Computed values

At the ωB97M-V//ωB97X-D3(BJ) level, the gas-phase dissociative ionization e⁻ + AlH(iBu) → Al(iBu) + H⁺ + 2 e⁻ (remark: not checked against measurements) shows a 0 K thermochemical threshold energy of 15.36 eV.
According to B2GP-PLYP-D3(BJ)//ωB97X-D3(BJ), the gas-phase dissociation AsH2(NMe2) → AsH2 + NMe2 (remark: not checked against measurements) has a D_0 of 2.29 eV.
At the r2SCAN+rVV10//rev-vdW-DF2 level, the reaction AlH3Cl* → AlH2Cl* + H* on Cu(111) (remark: the same calculation in rev-vdW-DF2 missed its lab check) shows an intrinsic activation energy of the surface step, from the adsorbed reactant of 0.07 eV.
According to r2SCAN+rVV10, a surface Si atom (bonded to 3 Si, and to I of the adsorbate; 0.3 Å below the adsorbate-free surface's top heavy atom; one of 4 alike) beside reacted SiI4 (split into I2Si (on Si) and 2 × I (on Si)) on bare Si(100), with buckled dimers (p(2×2)) (coverage 0.85 per nm²) (remark: other products may be lower) has a lower end of the Si–Si bond-length range of 2.37 Å, a longest Si-Si bond distance of 2.43 Å and a distance from surface Si to the bonded I atom of the adsorbate of 2.51 Å.